Computed values

| Formula | Space group | Theory | Average electron effective mass [m_e] |
|---|---|---|---|
| Cu2CaSiSe4 | I-42m, #121 | DFT (PBEsol) | 0.15 |
| lithium tantalum ruthenium germanide (LiTaRuGe) | F-43m, #216 | SCAN | 0.36 |
| KNaI2Cl4 | P-1 | DFT (r2SCAN) | 0.98 |
| HfSn2S3Se3 | P3m1, #156 | rev-vdW-DF2 | 0.43 |
| lead cadmium sulfide (PbCd3S4) | Cm, #8 | DFT (PBEsol) | 0.37 |
| magnesium lithium phosphide (MgLi4P2) | P4_2/mnm, #136 | TASK | 0.40 |
| sodium barium arsenide (Na4BaAs2) | R-3m, #166 | DFT (r2SCAN) | 0.13 |
| magnesium cadmium zinc telluride (MgCd4ZnTe6) | P3m1, #156 | TASK | 0.17 |
| Ag2B2SeTe3 | C2 | DFT (PBEsol) | 0.23 |
| tantalum cobalt silicide (TaCoSi) | F-43m, #216 | AM05 | 1.46 |
| cesium potassium gold phosphide (Cs3KAu2P2) | Pm, #6 | r²SCAN+D4 | 0.43 |
| HfSn2GeO8 | Cmm2, #35 | mBJ | 0.35 |